First-principles data

Compound & Space group & Case & Theory & Remark & Electron band mass [mₑ] \\
\hline
rhombohedral WS₂ & - & two-dimensional crystal, number of layers: 1 & vdW-DF & - & 0.34 \\
NaAg₃Ge₂S₆ & P1, #1 & - & rSCAN & - & 0.24 \\
Al₂Ga₂PAs₂Sb & Cm, #8 & - & PBE & - & 0.10 \\
SnSiO₄ & Pc, #7 & - & PBEsol & - & 0.60 \\
Mg₂Sn₂SiGeO₁₀ & Cm, #8 & - & r²SCAN & - & 0.34 \\
InGa₃SbP₃ & R3m, #160 & - & r²SCAN & - & 0.10 \\
ZrNBr & R3̄m, #166 & two-dimensional crystal, number of layers: 1 & LDA & - & 0.59 \\
Na₂Li₄CdCl₈ & I4/mmm, #139 & - & r²SCAN & - & 0.52 \\
3R-InSe & - & two-dimensional crystal, 3-layer slab & PBE+D3(BJ) & - & 0.14 \\
Ca₂Pt₃O₈ & R3̄m, #166 & - & PBE & - & 1.59 \\
MoW₃O₈ & P6̄m2, #187 & - & PBE+D3(BJ) & - & 0.65 \\
1T-SnSe₂ & P3̄m1, #164 & two-dimensional crystal, 2-layer slab & LDA & - & 0.30 \\
Li₄Zn₄AsP₃ & P4̄3m, #215 & - & LDA & - & 0.26 \\
Mg₂SiGeO₆ & Cm, #8 & - & PBE & - & 0.41 \\
Rb₂CaSnCl₅Br & Amm2, #38 & - & LDA & - & 0.58 \\
PbF4 & I4/mmm & sheet, 3 layers & LDA & - & 0.80 \\
Bi₃SbSe₂STe₃ & Cm, #8 & - & PBE+D3 & - & 0.17 \\
Sb₄S₃Se₃ & P2/m, #10 & two-dimensional crystal, number of layers: 1 & PBE+D3(BJ) & - & 0.15 \\
CsRbPdCl6 & F-43m & - & PBEsol+SOC & - & 0.79 \\
Cs2Y2Hg2SeS5 & Amm2 & - & PBEsol & - & 0.28 \\
Mg3PbO4 & I4mm & - & LDA & - & 0.93 \\
Sb₈Te₃Se₂S₇ & Pm, #6 & - & r2SCAN+rVV10 & - & 0.30 \\
WMoS₂Te₂ & Cm, #8 & - & PBE+D3(BJ) & doubtful & 0.48 \\
Sn₂GeSe₆ & C2/m, #12 & two-dimensional crystal, 2-layer slab & r2SCAN+D3(BJ) & - & 0.32 \\
Li₂TeO₄ & Cmcm, #63 & - & PBEsol & - & 0.53 \\
SnGeSe₂ & Pmc2₁, #26 & - & SCAN & doubtful & 0.26 \\
In₂Ga₄ScAlO₁₂ & P1, #1 & - & r²SCAN & - & 0.29 \\
CdMg₃SeS₃ & Pmm2, #25 & - & GLLB-SC & - & 0.28 \\
3R-MoS2 & R3m & sheet, 2 layers & LDA & doubtful & 0.74 \\
HfZrTi2O8 & P422 & - & r²SCAN & - & 3.29 \\
Ba4SiGe3O12 & P1 & - & PBEsol & - & 0.43 \\
InAl2As2Sb & Imm2 & - & PBEsol & - & 0.06 \\